{"compound": "La2SnS5", "space_group": "#55", "system": "Sn_S, 4g site at (0.19, 0.07, 0)", "method": "DD-RSH-CAM", "transition level above valence band (+4/+3) [eV]": 0.22, "transition level below conduction band (+4/+3) [eV]": 0.42, "transition level above valence band (+3/+2) [eV]": 0.38, "transition level below conduction band (+3/+2) [eV]": 0.26}
{"compound": "Ni", "space_group": "P63/mmc", "system": "(10-10) surface, ending in Ni over 2 Ni", "method": "r²SCAN", "work function [eV]": 4.72, "measured": "Ni (Fm-3m): work function 5 eV (approximate, surface before oxidation)"}
{"compound": "ordered Ga1.5Al0.5O3", "space_group": "#2", "system": "O_i", "method": "r2SCAN with HSE06 band edges", "remark": "further charges may be stable", "unpaired electrons (charge +1)": 1, "unpaired electrons (charge 0)": 0.00, "unpaired electrons (charge -2)": 0.00}
{"compound": "ordered Mg0.75Zn0.25O", "space_group": "#123", "system": "Cl_O, 1d position, fractional coordinates 0.5, 0.5, 0.5, optimal growth conditions for forming this defect", "method": "r2SCAN with HSE06 band edges", "formation energy with Fermi level at valence band top (charge +1) [eV]": 0.18, "formation energy with Fermi level at valence band top (charge 0) [eV]": 4.68}
{"compound": "ordered Mg0.5Zn0.5Se", "space_group": "#156", "system": "F_Se, 1b site (1/3, 2/3, 0.13)", "method": "r2SCAN+rVV10 with HSE06 band edges", "transition level above valence band (+1/-1) [eV]": 2.46, "transition level below conduction band (+1/-1) [eV]": 0.31}
{"compound": "BAs", "system": "Si migration by the interstitial mechanism, zinc-blende, charge 0", "method": "HSE06", "remark": "this method missed its lab check", "migration barrier (in all three dimensions) [eV]": 1.91}
{"compound": "In2TeSe4", "space_group": "I4/m", "system": "(101) surface, ending in Se over In, from the bulk band edges", "method": "HSE06", "electron affinity [eV]": 4.12}
{"compound": "Zr4CuO2", "space_group": "Cmcm", "system": "(001) surface, ending in Zr over O and, on the other side, ending in O over Zr", "method": "r²SCAN", "mean surface energy [J/m²]": 1.60, "mean tensile surface stress averaged over directions [N/m]": 1.2}